DFT results

HfSn4SSe9, P substituting for Se (site 2 of 9) in a sheet, 1 in 18 / r²SCAN / substitution energy: 2.4 eV
monoclinic Ru3CuAl6 (C2), Mn_Cu center, 1 in 4 / r²SCAN / substitution energy: 0.0 eV
kesterite-type Cu2ZnSnSe4, Ir_Cu center (site 1 of 2), 1 in 10 / GGA-PBEsol / substitution energy: 2.4 eV
YScAgCu (P4mm), Cd substituting for Cu, 1 in 8 / PET-MAD-S 1.6 (machine-learned potential) / substitution energy: -0.1 eV
Heusler Co2MnGa (Fm-3m), Zn_Mn center, 1 in 8 / r²SCAN / substitution energy: 0.7 eV
rock-salt NpTe, I_Te center, 1 in 16 / PET-OMat-S (machine-learned potential) / substitution energy: 1.0 eV
monoclinic NaInSi2O6 (C2/c), Al_Si center, 1 in 8 / r²SCAN / substitution energy: 2.5 eV
hexagonal Ti4GaC2As (P-6m2), Nb_Ti center (site 2 of 2), 1 in 16 / r2SCAN+SOC (remark: doubtful: it includes the strain energy of another functional's geometry) / substitution energy: 0.3 eV
Cu3AsSe4 (I-42m), W substituting for Cu (site 2 of 2), 1 in 12 / HSE / substitution energy: 2.0 eV
rhombohedral Sb, Pd_Sb center, 1 in 32 / PET-OMat-S (machine-learned potential) / substitution energy: 0.1 eV
orthorhombic La3ScO6 (Cmc2_1), P_O center (site 1 of 4), 1 in 24 / GGA-PBEsol / substitution energy: 6.9 eV
HfZr3STe7 (P3m1), Y substituting for Hf, 1 in 4 / r2SCAN+D3(BJ)-ATM / substitution energy: -0.8 eV